Compound & Case & Functional & Remark & Core-level Al 2p3/2 binding-energy shift (relative to the substrate's own line) [eV] \\
\hline
amorphous Al2O3 with 7.2 OH groups/nm² & surface Al atom (bonded to 4 O, and to O of the adsorbate; 1.2 Å below the adsorbate-free surface's top heavy atom) beside adsorbed atomic O, surface concentration Γ = 0.90 nm⁻² & HSE06 ΔSCF on r²SCAN+rVV10 geometries & one small patch, and a learned potential made the glass; the surface is metastable, as it has a lower form; at best metastable, as a reacted form is lower; a bond of the surface opens & -0.10 \\